First-principles data

Within PBE0-D3(BJ)//ωB97X-D3(BJ), the gas-phase oxidative addition RhCp(CO) + CH4 → RhH(CH3)Cp(CO) (remark: the same calculation in ωB97M-V missed its lab check on transition metals' reaction enthalpies) is found to have a reaction enthalpy at 298 K of -72.5 kJ/mol.